Task: estimate the PET-OMat-S (machine-learned potential) result for tetragonal silver zinc lead selenide (Ag2ZnPbSe4) (space group I-42m) (at a pressure of 3 GPa).
Answer: lowest zone-center optical phonon frequency (negative if imaginary) 24.30 cm-1

Task: estimate the DFT (r2SCAN) result for NbCo5 (space group Cmmm) (on the lattice of NbIr5).
Answer: lowest zone-center optical phonon frequency (negative if imaginary) 72.37 cm-1

Q: What does HSE06+D3(BJ) give for Al4TeSeS2 (space group R3m) (at 2 GPa)?
A: The lowest zone-center optical phonon frequency (negative if imaginary) is 33.94 cm-1.

Q: What does rev-vdW-DF2 give for rhombohedral Au1 C1 N1 S1 (space group R3m)?
A: The lowest zone-center optical phonon frequency (negative if imaginary) is -83.87 cm-1.